Calculated properties

Compound & Case & Method & Remark & Result \\
\hline
Ge vacancy near the GeO2/Ge(001) interface & 0.1 Å into the amorphous GeO2 from interface 2, at a site bonded to 1 Ge + 3 O & TASK & one site in one model; a metastable level in HSE06; the defect moves or rebonds away from this site; the same calculation in HSE06 missed its lab check & E(-1/-2) − EV, with EV of Ge 0.36 eV \\
Ge vacancy near the HfO2/Ge(001) interface & 4.7 Å into the Ge from interface 1, the upper (001) face of Ge against HfO2, at a site bonded to 4 Ge & TASK & one site in one model; one charge is only metastable; not converged with the cell's size; the same calculation in HSE06 missed its lab check & E(-2/-3) − EV, with EV of Ge 0.75 eV; E(-3/-4) − EV, with EV of Ge 1.07 eV \\